Calculated properties

Task: estimate the HSE06-D3(BJ)//r²SCAN+rVV10 result for the reaction C2H5* + H* → C2H6(g) (recombinative desorption) at two top atoms that face each other across a trough (In-C2H5 and P-H) on otherwise unpassivated InP(110) surface (A = 1.47 nm² per surface cell) (remark: r2SCAN+rVV10 missed its lab check on barriers).
Answer: activation barrier 1.07 eV and reverse barrier from the adsorbed products 1.83 eV

Task: estimate the rev-vdW-DF2//r²SCAN+rVV10 result for the reaction GaCH3(g) + H* → GaH(CH3)* (insertion in a surface bond) at a surface Ge atom on hydrogen-covered germanium (110) surface (A = 1.36 nm² per surface cell) (remark: not checked against measurements).
Answer: activation barrier from the adsorbed state 0.36 eV, ΔE$_{TS}$ with reactants at infinite separation as reference 0.01 eV, E$_{a}$,rev 1.30 eV and overall energy barrier (largest rise from any state to a later one) 0.36 eV

Q: What does ωB97M-V//r²SCAN+rVV10 give for the reaction GaCl3(g) → GaCl2* + Cl* (dissociative adsorption; GaCl2 goes to the As atom and Cl to the Ga atom) at two bonded surface atoms (bare Ga and bare As) on (111)A-oriented GaAs with a clean 2×2 surface (A = 1.66 nm² per surface cell) (remark: r2SCAN+rVV10 missed its lab check on barriers)?
A: The activation barrier from the adsorbed state is 0.16 eV and the ΔE$_{TS}$ with reactants at infinite separation as reference is -1.66 eV.

Task: estimate the rev-vdW-DF2//r²SCAN+rVV10 result for the etch step (*N)SiF3 + Cl(g) → *N• + SiClF3(g) (Cl• breaking the last Si-N back bond, from the Si side; once the site has reacted with 2 HF) on amorphous Si3N4 with 4.3 F and 4.3 NH per nm² (at a site where one Si atom starts bonded to F at 1.57, F at 1.58, F at 1.58, N at 1.67 Å, 1.16 nm² cell) (remark: r2SCAN+rVV10 missed its lab check on barriers; a higher saddle may lie on the way; its edge-sharing tetrahedra may be unusually reactive; one patch of a glass that a learned potential made; one site of one small amorphous model; semilocal DFT tends to lower or remove radicals' barriers; the surface is metastable, as it has a lower form).
Answer: intrinsic activation energy (relative to the adsorbed reactant) 1.11 eV and effective barrier including desorption, defined as the largest rise from any state to a later state 1.49 eV